Simulation summary

Task: estimate the scalar-relativistic LDA result for the isolated neutral C–Lu diatomic system (lowest-lying state found, central collision (b = 0), energy in the centre-of-mass frame) (remark: not checked against measurements).
Answer: distance of closest approach at 1 eV 1.405 Å, distance of closest approach at 3 eV 1.342 Å, distance of closest approach at 10 eV 1.207 Å, distance of closest approach at 30 eV 1.035 Å, distance of closest approach at 100 eV 0.826 Å and distance of closest approach at 300 eV 0.631 Å

Q: What does scalar-relativistic PBE0 give for the isolated neutral O–Rb diatomic system (lowest-lying state found, central collision (b = 0), energy in the centre-of-mass frame) (remark: not checked against measurements)?
A: The distance of closest approach at 1000 eV is 0.4239 Å and the distance of closest approach at 3000 eV is 0.2746 Å.

Task: estimate the scalar-relativistic LDA result for an isolated pair of neutral Ti and Fe atoms (lowest electronic state found, head-on collision, by centre-of-mass energy) (remark: not checked against measurements).
Answer: distance of closest approach at 1000 eV 0.506 Å and distance of closest approach at 3000 eV 0.3404 Å

Q: What does scalar-relativistic ωB97M-V give for the isolated neutral Sc–I diatomic system (lowest-lying state found, central collision (b = 0), energy in the centre-of-mass frame) (remark: not checked against measurements)?
A: The distance of closest approach at 1 eV is 1.999 Å, the distance of closest approach at 3 eV is 1.912 Å, the distance of closest approach at 10 eV is 1.729 Å, the distance of closest approach at 30 eV is 1.483 Å, the distance of closest approach at 100 eV is 1.160 Å and the distance of closest approach at 300 eV is 0.872 Å.

Task: estimate the scalar-relativistic PBE0 result for the isolated neutral H–O diatomic system (lowest-lying state found, central collision (b = 0), energy in the centre-of-mass frame) (remark: not checked against measurements).
Answer: distance of closest approach at 1 eV 0.656 Å, distance of closest approach at 3 eV 0.623 Å, distance of closest approach at 10 eV 0.546 Å, distance of closest approach at 30 eV 0.4373 Å, distance of closest approach at 100 eV 0.2955 Å and distance of closest approach at 300 eV 0.172 Å

Task: estimate the scalar-relativistic CCSD(T) result for the isolated neutral Cr–Ba diatomic system (lowest-lying state found, central collision (b = 0), energy in the centre-of-mass frame) (remark: not checked against measurements).
Answer: distance of closest approach at 1 eV 2.347 Å, distance of closest approach at 30 eV 1.403 Å, distance of closest approach at 100 eV 1.111 Å, distance of closest approach at 300 eV 0.867 Å, distance of closest approach at 1000 eV 0.618 Å and distance of closest approach at 3000 eV 0.4424 Å

Q: What does scalar-relativistic Hartree-Fock give for the isolated neutral Mn–Cu diatomic system (lowest-lying state found, central collision (b = 0), energy in the centre-of-mass frame) (remark: not checked against measurements)?
A: The distance of closest approach at 1 eV is 2.092 Å, the distance of closest approach at 3 eV is 1.839 Å, the distance of closest approach at 10 eV is 1.523 Å, the distance of closest approach at 30 eV is 1.248 Å, the distance of closest approach at 100 eV is 0.957 Å and the distance of closest approach at 300 eV is 0.725 Å.

Task: estimate the scalar-relativistic CCSD(T) result for the isolated neutral Sc–Se diatomic system (lowest-lying state found, central collision (b = 0), energy in the centre-of-mass frame) (remark: not checked against measurements).
Answer: distance of closest approach at 1 eV 1.762 Å, distance of closest approach at 3 eV 1.696 Å, distance of closest approach at 10 eV 1.547 Å, distance of closest approach at 30 eV 1.323 Å, distance of closest approach at 100 eV 1.037 Å and distance of closest approach at 300 eV 0.782 Å

Task: estimate the scalar-relativistic ωB97M-V result for the isolated neutral Ni–Pd diatomic system (lowest-lying state found, central collision (b = 0), energy in the centre-of-mass frame) (remark: not checked against measurements).
Answer: distance of closest approach at 1000 eV 0.607 Å and distance of closest approach at 3000 eV 0.4355 Å

Q: What does scalar-relativistic Hartree-Fock give for the isolated neutral Zr–Te diatomic system (lowest-lying state found, central collision (b = 0), energy in the centre-of-mass frame) (remark: not checked against measurements)?
A: The distance of closest approach at 1 eV is 2.118 Å, the distance of closest approach at 3 eV is 2.026 Å, the distance of closest approach at 10 eV is 1.835 Å, the distance of closest approach at 30 eV is 1.577 Å, the distance of closest approach at 100 eV is 1.252 Å and the distance of closest approach at 300 eV is 0.963 Å.

Q: What does scalar-relativistic r2SCAN give for the isolated neutral Be–Sr diatomic system (lowest-lying state found, central collision (b = 0), energy in the centre-of-mass frame) (remark: not checked against measurements)?
A: The distance of closest approach at 1000 eV is 0.3438 Å and the distance of closest approach at 3000 eV is 0.2009 Å.

Task: estimate the scalar-relativistic r2SCAN result for the isolated neutral Na–Re diatomic system (lowest-lying state found, central collision (b = 0), energy in the centre-of-mass frame) (remark: not checked against measurements; lacks spin-orbit coupling, which matters here).
Answer: distance of closest approach at 1 eV 2.140 Å, distance of closest approach at 3 eV 1.903 Å, distance of closest approach at 10 eV 1.569 Å, distance of closest approach at 30 eV 1.282 Å and distance of closest approach at 100 eV 0.991 Å

Task: estimate the scalar-relativistic r2SCAN result for the isolated neutral C–Hf diatomic system (lowest-lying state found, central collision (b = 0), energy in the centre-of-mass frame) (remark: not checked against measurements; lacks spin-orbit coupling, which matters here).
Answer: distance of closest approach at 1 eV 1.375 Å, distance of closest approach at 3 eV 1.327 Å, distance of closest approach at 10 eV 1.210 Å, distance of closest approach at 30 eV 1.045 Å and distance of closest approach at 100 eV 0.832 Å

Task: estimate the scalar-relativistic CCSD(T) result for the isolated neutral V–Mn diatomic system (lowest-lying state found, central collision (b = 0), energy in the centre-of-mass frame) (remark: not checked against measurements).
Answer: distance of closest approach at 30 eV 1.075 Å, distance of closest approach at 100 eV 0.872 Å, distance of closest approach at 300 eV 0.687 Å, distance of closest approach at 1000 eV 0.507 Å and distance of closest approach at 3000 eV 0.3415 Å

Q: What does scalar-relativistic LDA give for the isolated neutral Sc–Pb diatomic system (lowest-lying state found, central collision (b = 0), energy in the centre-of-mass frame) (remark: not checked against measurements; lacks spin-orbit coupling, which matters here)?
A: The distance of closest approach at 1 eV is 2.000 Å, the distance of closest approach at 3 eV is 1.896 Å, the distance of closest approach at 10 eV is 1.699 Å, the distance of closest approach at 30 eV is 1.458 Å and the distance of closest approach at 100 eV is 1.157 Å.

Task: estimate the scalar-relativistic r2SCAN result for the isolated neutral P–Sc diatomic system (lowest-lying state found, central collision (b = 0), energy in the centre-of-mass frame) (remark: not checked against measurements).
Answer: distance of closest approach at 1 eV 1.685 Å, distance of closest approach at 3 eV 1.610 Å, distance of closest approach at 10 eV 1.428 Å, distance of closest approach at 30 eV 1.196 Å, distance of closest approach at 100 eV 0.938 Å and distance of closest approach at 300 eV 0.687 Å

Task: estimate the scalar-relativistic ωB97M-V result for the isolated neutral Ar–As diatomic system (lowest-lying state found, central collision (b = 0), energy in the centre-of-mass frame) (remark: not checked against measurements).
Answer: distance of closest approach at 1000 eV 0.523 Å and distance of closest approach at 3000 eV 0.3493 Å

Q: What does scalar-relativistic LDA give for the isolated neutral Ca–Cu diatomic system (lowest-lying state found, central collision (b = 0), energy in the centre-of-mass frame) (remark: not checked against measurements)?
A: The distance of closest approach at 1 eV is 1.738 Å, the distance of closest approach at 3 eV is 1.614 Å, the distance of closest approach at 10 eV is 1.401 Å, the distance of closest approach at 30 eV is 1.180 Å, the distance of closest approach at 100 eV is 0.924 Å and the distance of closest approach at 300 eV is 0.705 Å.

Q: What does scalar-relativistic CCSD(T) give for the isolated neutral B–Cu diatomic system (lowest-lying state found, central collision (b = 0), energy in the centre-of-mass frame) (remark: not checked against measurements)?
A: The distance of closest approach at 1000 eV is 0.3218 Å and the distance of closest approach at 3000 eV is 0.1982 Å.

Q: What does scalar-relativistic ωB97M-V give for the isolated neutral Ti–Tl diatomic system (lowest-lying state found, central collision (b = 0), energy in the centre-of-mass frame) (remark: not checked against measurements)?
A: The distance of closest approach at 300 eV is 0.886 Å, the distance of closest approach at 1000 eV is 0.649 Å and the distance of closest approach at 3000 eV is 0.4616 Å.

Q: What does scalar-relativistic Hartree-Fock give for the isolated neutral Li–Ar diatomic system (lowest-lying state found, central collision (b = 0), energy in the centre-of-mass frame) (remark: not checked against measurements)?
A: The distance of closest approach at 1000 eV is 0.2382 Å and the distance of closest approach at 3000 eV is 0.1244 Å.

Task: estimate the scalar-relativistic CCSD(T) result for the isolated neutral Br–In diatomic system (lowest-lying state found, central collision (b = 0), energy in the centre-of-mass frame) (remark: not checked against measurements).
Answer: distance of closest approach at 1 eV 1.890 Å, distance of closest approach at 3 eV 1.818 Å, distance of closest approach at 10 eV 1.657 Å, distance of closest approach at 30 eV 1.435 Å, distance of closest approach at 100 eV 1.152 Å and distance of closest approach at 300 eV 0.913 Å

Q: What does scalar-relativistic LDA give for the isolated neutral Mg–Sc diatomic system (lowest-lying state found, central collision (b = 0), energy in the centre-of-mass frame) (remark: not checked against measurements)?
A: The distance of closest approach at 1 eV is 2.123 Å, the distance of closest approach at 3 eV is 1.867 Å, the distance of closest approach at 10 eV is 1.505 Å, the distance of closest approach at 30 eV is 1.208 Å, the distance of closest approach at 100 eV is 0.900 Å and the distance of closest approach at 300 eV is 0.625 Å.

Task: estimate the scalar-relativistic MP2 result for the isolated neutral Ca–Cd diatomic system (lowest-lying state found, central collision (b = 0), energy in the centre-of-mass frame) (remark: not checked against measurements).
Answer: distance of closest approach at 1 eV 2.573 Å, distance of closest approach at 3 eV 2.212 Å, distance of closest approach at 10 eV 1.767 Å, distance of closest approach at 30 eV 1.413 Å, distance of closest approach at 100 eV 1.085 Å and distance of closest approach at 300 eV 0.826 Å

Q: What does scalar-relativistic Hartree-Fock give for the isolated neutral Na–Mn diatomic system (lowest-lying state found, central collision (b = 0), energy in the centre-of-mass frame) (remark: not checked against measurements)?
A: The distance of closest approach at 1000 eV is 0.4141 Å and the distance of closest approach at 3000 eV is 0.2657 Å.

Task: estimate the scalar-relativistic LDA result for the isolated neutral Fe–Cd diatomic system (lowest-lying state found, central collision (b = 0), energy in the centre-of-mass frame) (remark: not checked against measurements).
Answer: distance of closest approach at 1000 eV 0.607 Å and distance of closest approach at 3000 eV 0.4325 Å

Q: What does scalar-relativistic CCSD(T) give for the isolated neutral N–Fe diatomic system (lowest-lying state found, central collision (b = 0), energy in the centre-of-mass frame) (remark: not checked against measurements)?
A: The distance of closest approach at 1000 eV is 0.3561 Å and the distance of closest approach at 3000 eV is 0.2211 Å.

Task: estimate the scalar-relativistic ωB97M-V result for the isolated neutral H–Te diatomic system (lowest-lying state found, central collision (b = 0), energy in the centre-of-mass frame) (remark: not checked against measurements).
Answer: distance of closest approach at 1000 eV 0.2062 Å and distance of closest approach at 3000 eV 0.1101 Å

Task: estimate the scalar-relativistic ωB97M-V result for the isolated neutral Ne–In diatomic system (lowest-lying state found, central collision (b = 0), energy in the centre-of-mass frame) (remark: not checked against measurements).
Answer: distance of closest approach at 1000 eV 0.4956 Å and distance of closest approach at 3000 eV 0.3258 Å

Task: estimate the scalar-relativistic MP2 result for the isolated neutral Na–Xe diatomic system (lowest-lying state found, central collision (b = 0), energy in the centre-of-mass frame) (remark: not checked against measurements).
Answer: distance of closest approach at 1000 eV 0.525 Å

Q: What does scalar-relativistic PBE0 give for the isolated neutral I–Os diatomic system (lowest-lying state found, central collision (b = 0), energy in the centre-of-mass frame) (remark: not checked against measurements)?
A: The distance of closest approach at 300 eV is 1.015 Å, the distance of closest approach at 1000 eV is 0.760 Å and the distance of closest approach at 3000 eV is 0.560 Å.

Q: What does scalar-relativistic ωB97M-V give for the isolated neutral F–Cr diatomic system (lowest-lying state found, central collision (b = 0), energy in the centre-of-mass frame) (remark: not checked against measurements)?
A: The distance of closest approach at 1 eV is 1.325 Å, the distance of closest approach at 3 eV is 1.279 Å, the distance of closest approach at 10 eV is 1.168 Å, the distance of closest approach at 30 eV is 0.990 Å, the distance of closest approach at 100 eV is 0.754 Å and the distance of closest approach at 300 eV is 0.566 Å.